First-principles data

HSE gives an O vacancy in zincite (zinc oxide) (charge +1, spin 1/2, about C3v symmetry, nucleus: O with 4 Zn at 1.92 to 2.01 Å, 3.25 Å from the atom with the most spin, mean of 9 alike) (remark: this charge is never the stable one) a net p spin on the atom (in its PAW sphere) of 0.018 electrons. HSE predicts that a F interstitial defect in InGaZnO4 (IGZO) (P2/m, monoclinic) (Ga and Zn ordered in rows, charge 0, spin 1/2, about Cs symmetry, nucleus: O with 1 Ga at 1.90 Å and 2 Zn at 1.99 Å, 2.22 Å from the atom with the most spin) has a net p spin on the atom (in its PAW sphere) of 0.349 electrons. HSE gives the O self-interstitial in alpha-aluminum oxide (R-3c, rhombohedral) (charge +2, spin 1, about C1 symmetry, nucleus: O with 4 Al at 1.91 to 2.18 Å and 1 O at 2.11 Å, 2.11 Å from the atom with the most spin) (remark: a lower, rearranged state exists; the ground state is unsure) a net p spin on the atom (in its PAW sphere) of 0.534 electrons. HSE predicts that a substitutional Sn impurity at the Si site in beta-silicon nitride (charge -1, spin 1/2, about Cs symmetry, nucleus: N with 2 Si at 1.67 to 1.69 Å and 1 Sn at 2.05 Å, 2.05 Å from the atom with the most spin, mean of 2 alike) (remark: this charge is never the stable one) has a net p spin on the atom (in its PAW sphere) of 0.071 electrons. HSE gives a substitutional As impurity at the O site in β-gallium(III) oxide (C2/m, monoclinic) (charge +2, spin 1/2, on the O site with 3 Ga at a mean 1.91 Å, about C1 symmetry, nucleus: O with 3 Ga at 1.84 to 1.98 Å, 2.96 Å from the atom with the most spin) (remark: this charge is never the stable one) a net p spin on the atom (in its PAW sphere) of 0.049 electrons. HSE gives an O-vacancy complex (V_C–O_C) in diamond (carbon) (charge 0, spin 1, about C3v symmetry, nucleus: O with 3 C at 1.53 Å, part of the defect, 2.73 Å from the atom with the most spin) a net p spin on the atom (in its PAW sphere) of 0.003 electrons. HSE gives the vacancy–B complex (V_Al–B_Al) in wurtzite aluminum nitride (P63mc, hexagonal) (charge 0, spin 3/2, about C1 symmetry, nucleus: N with 3 Al at 1.85 Å, 3.42 Å from the atom with the most spin) a net p spin on the atom (in its PAW sphere) of 0.312 electrons. HSE gives the N–Ga complex (N_O–Ga_Si) in α-quartz silica (P3221, trigonal) (charge 0, spin 1, about C1 symmetry, nucleus: O with 1 Si at 1.59 Å and 1 Ga at 1.77 Å, 2.86 Å from the atom with the most spin) a net p spin on the atom (in its PAW sphere) of 0.011 electrons. HSE predicts that a Ti vacancy in anatase titanium dioxide (charge -1, spin 1/2, about Cs symmetry, nucleus: O with 1 O at 1.31 Å and 2 Ti at 2.01 to 2.23 Å, 1.31 Å from the atom with the most spin) (remark: this charge is never the stable one; the state is in doubt) has a net p spin on the atom (in its PAW sphere) of 0.352 electrons. HSE gives interstitial W in wurtzite GaN (P63mc) (charge +3, spin 1/2, about Cs symmetry, nucleus: N with 4 Ga at 1.94 to 2.08 Å and 1 W at 2.48 Å, 2.48 Å from the atom with the most spin) a net p spin on the atom (in its PAW sphere) of -0.015 electrons. HSE predicts that the N–H complex (N_i–H_i) in monoclinic hafnia (charge -1, spin 1/2, about C1 symmetry, nucleus: O with 1 N at 2.06 Å, 3 Hf at 2.09 to 2.15 Å and 1 H at 2.26 Å, 2.06 Å from the atom with the most spin) (remark: this charge is never the stable one) has a net p spin on the atom (in its PAW sphere) of 0.296 electrons. HSE predicts that the Si–N complex (Si_In–N_O) in bixbyite indium(III) oxide (Ia-3, cubic) (charge +1, spin 1/2, on the In site with 6 O at a mean 2.19 Å, about C1 symmetry, nucleus: N with 3 In at 2.08 to 2.14 Å, part of the defect and with the most spin) (remark: this charge is never the stable one) has a net p spin on the atom (in its PAW sphere) of 0.579 electrons. HSE gives N on O's site in rutile GeO2 (P42/mnm) (charge +2, spin 1/2, about C1 symmetry, nucleus: O with 1 N at 1.41 Å and 3 Ge at 1.98 to 2.18 Å, 1.41 Å from the atom with the most spin) (remark: this charge is never the stable one) a net p spin on the atom (in its PAW sphere) of 0.036 electrons. HSE gives a substitutional Mg impurity at the Sn site in rutile tin dioxide (charge -1, spin 1/2, about Cs symmetry, nucleus: O with 2 Sn at 2.14 to 2.17 Å and 1 Mg at 2.20 Å, with the most spin) a net p spin on the atom (in its PAW sphere) of 0.714 electrons. HSE gives P on O's site in MgO (Fm-3m) (charge +2, spin 1/2, about C2 symmetry, nucleus: O with 6 Mg at 2.07 to 2.14 Å, 3.24 Å from the atom with the most spin, mean of 2 alike) (remark: this charge is never the stable one) a net p spin on the atom (in its PAW sphere) of 0.011 electrons. HSE gives a N interstitial defect in baddeleyite (zirconium dioxide) (charge 0, spin 1/2, about C1 symmetry, nucleus: O with 4 Zr at 2.17 to 2.29 Å, 2.77 Å from the atom with the most spin) (remark: this charge is never the stable one) a net p spin on the atom (in its PAW sphere) of 0.022 electrons. HSE predicts that a substitutional Fe impurity at the Si site in Si2N2O (disilicon dinitride oxide) (Cmc21, orthorhombic) (charge -1, spin 5/2, about C1 symmetry, nucleus: N with 2 Si at 1.67 to 1.68 Å and 1 Fe at 1.90 Å, 1.9 Å from the atom with the most spin) has a net p spin on the atom (in its PAW sphere) of 0.089 electrons. HSE gives interstitial N in zinc-blende GaAs (F-43m) (charge 0, spin 1/2, about C2v symmetry, nucleus: N with 1 As at 1.78 Å and 2 Ga at 1.91 to 1.92 Å, part of the defect, 1.78 Å from the atom with the most spin) a net p spin on the atom (in its PAW sphere) of 0.044 electrons. HSE predicts that a vacancy of Hf in HfSiO4 (I41/amd) (charge +1, spin 1/2, about C1 symmetry, nucleus: O with 1 Si at 1.63 Å and 2 Hf at 2.12 to 2.33 Å, 2.68 Å from the atom with the most spin) (remark: the state is in doubt) has a net p spin on the atom (in its PAW sphere) of 0.037 electrons. HSE predicts that an O vacancy in HfZrO4 (HZO) (Pc, monoclinic) (polar orthorhombic phase, Hf and Zr in alternate (001) planes, charge +1, spin 1/2, on the O site with 1 Hf and 2 Zr at a mean 2.11 Å, about C1 symmetry, nucleus: O with 2 Zr at 2.14 to 2.15 Å and 2 Hf at 2.14 to 2.29 Å, 2.15 Å from the atom with the most spin) has a net p spin on the atom (in its PAW sphere) of 0.009 electrons.